Computed values

With HISS, we obtain for the (100) surface plane of AgAuGe2La in I-4m2 (8.7 Å thick) a theoretical band gap E_g of 0.0 eV.